Calculated properties

- Zr₅Ge₃O in P6₃/mcm, No. 193: PBEsol DOS near EF (about ±0.4 eV) 0.435 states/eV per atom
- LTO lanthanum copper oxide: optB88-vdW DOS near EF (about ±0.4 eV) 0.142 states/eV per atom